First-principles data

formula	space group	system	method	result
GaN	P63mc	recoiling Ga atom, wurtzite structure, bonded to 4 N, 192-atom cell at 0 K, kicked about 3° off [10-10], 59° from pointing at a bonded neighbour, on a line that passes 0.6 Å from the N atom 3.7 Å ahead, one trajectory after a recoil of 51.4 eV	r²SCAN molecular dynamics	time of the highest potential energy 104.9 fs; distance of the struck atom from its site (at the highest potential energy) 4.69 Å; closest Ga-Ga approach in the cell 1.73 Å; closest Ga-N approach in the cell 1.44 Å; closest N-N approach in the cell 1.30 Å
Si3N4	-	recoiling Si atom, β-Si3N4 structure, bonded to 4 N, 182-atom cell at 0 K, kicked about 3° off [0001], 31° from pointing at a bonded neighbour, on a line that passes 0.1 Å from the Si atom 2.9 Å ahead, one trajectory after a recoil of 106 eV	r²SCAN molecular dynamics	time of the highest potential energy 61.9 fs; distance of the struck atom from its site (at the highest potential energy) 2.23 Å; closest N-N approach in the cell 1.03 Å; closest N-Si approach in the cell 1.13 Å; closest Si-Si approach in the cell 1.26 Å